First-principles data

LiMgPt2 (space group #225) by r²SCAN => shear modulus 46 GPa, elastic modulus 124 GPa